Simulation summary

Within hybrid DFT (HSE06), tetragonal YC$_{2}$ (space group I4/mmm, tetragonal) (+2% uniaxial strain along [110]) is found to have a DOS within ~0.2 eV of E$_{F}$ of 0.225 states/eV per atom, an average v$_{F}$ of 10.46 10⁵ m/s, a strain energy E$_{s}$ of 3.259 meV per atom and a uniaxial stress σ (positive in tension) of 3.625 GPa.
Within r2SCAN+rVV10, SnBiO2I (space group I4mm) (remark: without LO-TO splitting) is found to have a highest optical phonon frequency at Γ of 417 cm⁻¹.